First-principles data

* Hf3Se5Te (R3), sheet, 1 layer: LDA ionization energy 5.43 eV
* WS2 (tungsten(IV) sulfide), neutral W-site vacancy in a sheet, +1.2% in-plane biaxial strain, 36-atom supercell: PBEsol ionization energy 5.65 eV